First-principles data

| Compound | Space group | System | Theory | Remark | Result |
|---|---|---|---|---|---|
| NaLiS | P4/nmm | - | DFT-HSE06 | - | calculated smallest direct gap 4.217 eV |
| TeO3 | R-3c | - | DFT-HSE06 | - | calculated smallest direct gap 2.940 eV |
| Ga3B2As5 | R3m | - | DFT-HSE06 | - | calculated smallest direct gap 0.836 eV |
| Y2Se3 | C2/m | +3% (001) biaxial strain, out-of-plane dimension fixed | SCAN0 | - | calculated smallest direct gap 3.539 eV |
| LaBiAl2O6 | Imm2 | - | DFT-PBEsol | doubtful: this method may have relaxed the cell to another structure than the given one | calculated smallest direct gap 3.267 eV |
| TiGeO4 | I-4m2 | -3% biaxial strain in the (001) plane, other dimensions held | TASK | - | calculated smallest direct gap 3.671 eV |
| ZrTiGeS6 | P3m1 | - | DFT (LDA) | doubtful: the gap is so narrow that the bands may be crossed or inverted | calculated smallest direct gap 0.460 eV |
| ScInSb2Te6 | Imm2 | - | HISS | doubtful: it relaxed to a cell whose proportions differ from the given one's by over 8% | calculated smallest direct gap 0.417 eV |
| InGa4As2Sb3 | Imm2 | - | DFT-HSE06 | - | calculated smallest direct gap 0.426 eV; hole mass (harmonic mean over directions) 0.074 m_e |
| SrCoO6Br | P312 | - | DD-RSH-CAM | - | calculated smallest direct gap 5.782 eV |
| Rb2YBiTe4 | P2/m | - | DFT-r2SCAN | - | calculated smallest direct gap 1.962 eV |
| AlBP2 | R3m | - | PBE0 | - | calculated smallest direct gap 3.122 eV |
| RbMgAgTe2 | I-4m2 | - | QSGW | - | calculated smallest direct gap 3.081 eV |
| ScGaAl2N4 | R3m | +0.75% biaxial strain in the (0001) plane | DFT-HSE06 | - | calculated smallest direct gap 3.852 eV |
| LiLuOS | P4/nmm | in the unit cell of LiLaOS | DFT-HSE06 | - | calculated smallest direct gap 3.619 eV |
| Sc2AsPSe6Te2 | P1 | - | r²SCAN50 | - | calculated smallest direct gap 3.232 eV |
| Sr2GeO4 | P21/m | - | r²SCAN+D3(BJ) | - | calculated smallest direct gap 4.389 eV |
| Mg6SO3Se2 | P1 | +3% (100) biaxial strain, out-of-plane dimension fixed | DD-RSH-CAM | - | calculated smallest direct gap 3.439 eV |
| Mg2In3GaO8 | R-3m | (11-20)-plane biaxial strain: -3.6% | DFT-HSE06 | - | calculated smallest direct gap 3.789 eV |
| GeSi3 | P-6m2 | (0001)-plane biaxial strain: -1% | SOGGA11-X | - | calculated smallest direct gap 3.304 eV |
| Ba3CaTe4 | Cmmm | (001)-plane biaxial strain: +1% | r²SCAN0 | - | calculated smallest direct gap 3.186 eV |
| Sc8Se7S5 | C2 | - | GW (G₀W₀@r²SCAN) | - | calculated smallest direct gap 2.111 eV |
| Ga4P3As | P3m1 | (11-20)-plane biaxial strain: +0.5% | DFT (LDA) | - | calculated smallest direct gap 0.921 eV |
| InAl4As2P3 | R3m | - | DD-r²SCANH | - | calculated smallest direct gap 2.999 eV |